| compound | symmetry | theory | result |
|---|---|---|---|
| BeKSb | P-6m2 | AFQMC on cohesion (with the RPA's size correction) | cohesive energy by AFQMC 2.76 eV per atom; share of the cohesive energy that comes from correlation 41 % |
| PtB3 | I4/mmm | PBE | formation energy 0.35 eV per atom |
| PdNbP8 | P-1 | r2SCAN | shear modulus 56 GPa; Young's modulus 140 GPa |
| Cs2PoBr6 | Fm-3m | HSE06 | calculated band gap 3.16 eV |
| PbIrLiH6 | F-43m | HSE06 | calculated least direct gap 2.80 eV |
| ReOsBr6 | P-31m | r2SCAN | calculated band gap 0.17 eV |
| NiLaSrO4 | P4/mmm | r2SCAN | density 6.39 g/cm³; cohesive energy 5.73 eV/atom; states at Fermi level 0.13 per eV per atom |
| Rh4ScSi2 | P42/mnm | PBE | magnetic moment 0.00 μB per atom |